1. Au2NiIn (I-4m2, No. 119): r²SCAN room-temperature resistivity 12 μΩ cm